Computed values

Compound	Case	Method	Remark	Result
polar o-phase (Pca21) Hf0.5Zr0.5O2 (011) film with 8 layers of metal ions and vacuum on both sides	c as the polar axis, Hf and Zr alternating plane by plane, 37 Å² slab cell carrying 1 added Cl⁻ on its positive face and the same number of added H⁺ on its negative face	HSE06 on r²SCAN+rVV10 geometries	not checked against measurements; the bare film is only metastable	E_ads per charge pair put on the faces of the bare film by taking up HCl (negative if favourable) -2.992 eV
free-standing (110) slab of tetragonal (P42/nmc) ZrO2 with 6 cation layers	1 adsorbed HCl per face per 26 Å² surface unit cell, indices based on a 3.6 × 3.6 × 5.2 Å unit cell	r²SCAN+rVV10	not checked against measurements; the bare film is only metastable; it may have no barrier to the lower form; only metastable	ΔE_ads per HCl vs. the bare slab (exothermic if negative) -1.911 eV